{"compound": "diamond(111), with one H on each top C atom, after replacing 1.1 H per nm² by F", "system": "0.88 nm² slab cell", "method": "r²SCAN+rVV10", "remark": "from a provisional projection", "mean ICOHP per F–C bond, added F with 1 C neighbours [eV]": -10.43, "mean fluorine–carbon bond order (ICOBI) for added fluorine bound to 1 C": 0.81}